Relaxed structures from a DFT study of these cases:
- an O vacancy with added N near the interface of amorphous SiO2 on β-Ga2O3(-201)
- an O vacancy near the interface of amorphous SiO2 on β-Ga2O3(-201)

They can include metastable forms and reference structures, such as a clean host or a free molecule. Learned potentials proposed many of the starting structures, and made any amorphous part.

A periodic cell (Ga60O156Si33), relaxed in r2SCAN:
249
Lattice="10.5862 0 0 0.3246 10.5813 0 0 0 27.0751" pbc="T T T"
Ga 4.095 6.86 0.298
Ga 7.989 0.613 0.37
Ga 10.26 2.909 0.64
Ga 1.756 4.783 0.684
O 9.779 1.125 0.83
O 3.51 5.187 0.835
O 5.821 7.198 0.894
O 8.044 9.414 0.893
O 8.958 6.552 1.047
O 1.427 3.044 1.104
O 2.063 0.339 1.211
Ga 6.371 8.862 1.327
O 10.757 8.896 1.26
O 6.936 1.663 1.405
O 3.033 8.021 1.38
O 4.112 2.401 1.469
O 6.291 4.498 1.454
O 5.128 10.135 1.514
O 9.067 3.881 1.571
O 0.831 6 1.681
Ga 4.554 4.111 2.211
Ga 0.153 0.095 2.27
Ga 5.311 1.234 2.335
Ga 7.437 3.259 2.302
Ga 6.582 6.127 2.322
Ga 9.032 8.478 2.27
Ga 2.472 2.116 2.399
Ga 1.479 7.564 2.428
Ga 3.525 9.626 2.416
Ga 9.691 5.483 2.534
O 7.2 8.016 2.975
O 0.787 1.545 3.3
O 1.709 9.333 3.322
O 9.525 10.073 3.253
O 5.777 2.893 3.45
O 2.976 3.701 3.394
O 7.952 5.336 3.445
O 5.078 5.701 3.384
O 10.043 7.305 3.413
O 3.485 0.764 3.452
O 6.361 0.112 3.624
O 8.529 2.296 3.644
O 10.72 4.402 3.724
O 4.54 8.557 3.677
O 2.322 6.557 3.789
Ga 8.029 0.622 4.155
Ga 10.226 2.704 4.186
Ga 1.844 4.84 4.236
Ga 4.048 6.891 4.271
Ga 6.198 9.061 4.265
Ga 1.547 9.441 5.217
Ga 3.414 0.958 5.297
Ga 5.583 3.106 5.257
Ga 7.77 5.256 5.289
Ga 9.942 7.34 5.284
O 7.274 3.582 5.847
O 3.217 9.863 5.846
O 5.094 1.43 5.869
O 9.46 5.673 5.891
O 1.032 7.795 5.857
O 0.054 0.062 5.98
O 7.878 0.731 6.027
O 6.579 6.448 6.022
O 8.724 8.532 5.978
O 2.256 2.167 6.061
O 10.091 2.841 6.053
O 4.43 4.292 6.059
O 1.675 4.947 6.097
O 3.852 7.059 6.115
O 6.019 9.189 6.088
Ga 8.295 2.486 7.035
Ga 9.395 10.061 7.008
Ga 6.096 0.384 7.123
Ga 0.694 1.586 7.056
Ga 2.887 3.699 7.1
Ga 10.508 4.573 7.11
Ga 5.052 5.813 7.1
Ga 2.081 6.701 7.097
Ga 7.206 7.951 7.104
Ga 4.233 8.829 7.121
O 9.489 1.23 8.018
O 1.105 3.337 8.14
O 3.275 5.434 8.113
O 0.532 6.119 8.129
O 5.453 7.584 8.108
O 2.69 8.235 8.126
O 7.632 9.704 8.08
O 4.848 10.383 8.116
O 6.783 1.903 8.15
O 8.946 3.966 8.154
O 1.674 0.527 8.328
O 3.924 2.654 8.347
O 6.098 4.745 8.312
O 8.248 6.851 8.302
O 10.404 8.989 8.251
Ga 9.94 7.315 8.848
Ga 3.358 0.996 8.939
Ga 7.779 5.173 8.902
Ga 1.506 9.427 8.874
Ga 5.605 3.081 8.962
Ga 9.344 1.42 9.837
Ga 7.502 9.857 9.948
Ga 0.928 3.414 10.03
Ga 3.137 5.492 9.964
Ga 5.294 7.697 9.964
O 6.999 8.159 10.444
O 9.204 10.326 10.439
O 4.81 6.006 10.463
O 0.299 1.854 10.635
O 2.618 3.857 10.612
O 9.805 7.363 10.707
O 1.342 9.303 10.7
O 6.052 0.444 10.758
O 3.244 1.153 10.758
O 5.6 3.27 10.813
O 7.653 5.253 10.771
O 2.059 6.736 10.773
O 4.223 8.957 10.774
O 10.362 4.661 10.859
O 8.294 2.399 11.155
Ga 7.988 7.102 11.645
Ga 10.254 9.217 11.631
Ga 4.449 0.003 11.718
Ga 0.501 6.2 11.68
Ga 2.688 8.334 11.7
Ga 5.735 4.937 11.78
Ga 8.808 4.186 11.906
Ga 6.492 1.916 12.012
Ga 3.537 2.795 11.985
O 8.666 8.717 12.531
Ga 1.807 0.366 12.634
O 6.347 6.502 12.586
O 10.486 0.136 12.739
Ga 9.279 1.465 12.658
O 4.793 1.598 12.758
O 4.184 4.455 12.816
O 8.958 5.946 12.939
O 0.696 7.835 12.851
O 1.426 5.153 13.002
O 3.636 7.373 13.046
O 2.003 2.266 13.062
O 5.631 9.395 13.111
O 7.646 0.811 13.176
O 6.934 3.668 13.156
O 9.717 3.145 13.26
Ga 3.09 5.726 13.58
Ga 0.858 3.54 13.736
Ga 7.646 9.627 13.748
Ga 5.453 7.609 13.767
Si 8.404 6.502 14.432
Si 0.536 7.831 14.48
O 7.377 7.768 14.501
O 5.956 10.006 14.469
Si 6.95 3.8 14.813
O 0.847 9.334 14.968
O 1.663 6.828 15.069
O 9.762 7.165 15.069
O 7.78 5.176 15.155
O 4.808 7.191 15.401
O 7.615 2.475 15.494
O 5.464 3.904 15.499
O 0.705 4.176 15.452
O 9.125 0.225 15.658
O 3.123 5.108 15.656
Si 1.496 5.462 15.964
Si 0.395 10.375 16.12
O 1.029 1.109 16.278
Si 8.027 1.207 16.396
O 3.168 2.728 16.41
Si 4.137 4.022 16.398
Si 4.814 8.002 16.759
O 3.837 9.321 16.846
O 6.759 0.357 16.946
O 6.33 8.453 17.177
Si 2.03 1.962 17.273
O 0.942 5.921 17.386
O 0.47 9.488 17.454
O 8.872 1.677 17.685
O 4.437 4.501 17.927
O 4.196 7.081 17.965
Si 6.675 9.774 18.031
O 2.901 0.992 18.2
O 8.065 4.097 18.16
O 1.226 2.928 18.304
Si 3.733 10.062 18.297
O 9.091 6.395 18.654
Si 8.406 2.679 18.846
Si 4.822 5.85 18.783
O 6.425 6.07 18.768
Si 10.711 6.238 18.75
O 5.279 10.103 18.848
Si 0.945 9.158 18.965
O 7.927 9.515 19.041
Si 7.857 5.426 19.066
O 2.535 9.376 19.171
O 0.682 7.616 19.334
O 7.033 2.157 19.543
Si 0.561 3.408 19.715
O 0.458 5.019 19.736
O 10.506 10.073 19.84
O 9.663 2.775 19.852
O 4.267 5.859 20.304
Si 8.957 9.778 20.275
O 7.863 4.957 20.615
Si 6.915 1.538 21.048
O 1.365 3.029 21.04
O 8.084 0.444 21.121
O 5.471 0.854 21.282
O 9.054 8.537 21.314
O 3.286 10.273 21.71
Si 4.358 5.574 21.915
Si 7.27 4.345 22
Si 4.106 0.809 22.149
O 3.523 2.296 22.128
O 7.297 2.727 22.068
O 5.705 4.712 22.148
Si 2.308 3.324 22.314
O 2.993 4.787 22.319
O 0.853 8.781 22.523
Si 9.792 8.65 22.762
Si 2.134 9.769 22.804
O 4.483 6.863 22.895
O 8.241 4.919 23.148
O 1.158 0.579 23.277
O 9.257 10.005 23.492
O 9.292 7.343 23.579
O 4.498 0.529 23.692
O 1.456 3.085 23.698
O 3.032 9.181 24.008
Si 8.24 6.212 24.121
O 6.7 6.625 24.24
Si 0.91 1.713 24.378
Si 5.192 7.179 24.355
O 5.51 8.765 24.592
Si 4.375 9.885 24.628
O 9.918 1.604 24.736
Si 8.98 0.25 24.882
O 8.689 5.787 25.599
O 4.256 6.698 25.567
O 7.663 0.736 25.65
O 1.673 1.413 25.791
O 9.908 9.707 25.905
O 4.07 10.438 26.119
O 10.791 7.233 26.29
O 1.785 9.368 26.32
Si 2.249 0.157 26.658
O 10.7 4.643 26.702
Si 0.351 8.781 26.684
Si 9.764 6.042 26.755
